Calculated properties

| compound | case | method | mixing energy relative to isostructural NbWS2Se2 and NbWS2Te2 sheets [meV atom⁻¹] |
|---|---|---|---|
| NbS2SeTeW | atomically thin sheet | MACE-MPA-0 (machine-learned potential) | -9.734 |